Calculated properties

ordered Mg0.4Zn0.6O in R3m, #160, -1% equibiaxial strain in (10-10) | rigid-ion Morse (force field) | atomic volume: 11.7 Å^3/atom
lead titanium oxide, nanosheet | PET-OMAD-S (machine-learned potential) (remark: doubtful) | mean in-plane stiffness (2D Young's modulus): 83.93 N/m
YScGaN3 in Imm2, #44, 10 GPa | LDA | calculated direct band gap: 1.435 eV
AgScTa2O7 in P4/mmm, #123 | MACE-MPA-0+D3(BJ) (machine-learned potential) (remark: without LO-TO splitting) | maximum zone-center phonon frequency (no LO-TO splitting): 876 cm^-1